Calculated properties

1. Cl at the (11-23)[1-100] symmetric tilt grain boundary in hcp Ru, substituting for Ru 1.7 Å from the boundary plane, one solute atom per 0.83 nm²: r²SCAN (remark: this method missed its lab check) dopant or impurity segregation energy, bulk Ru substitutional site as zero (negative if trapped) -1.42 eV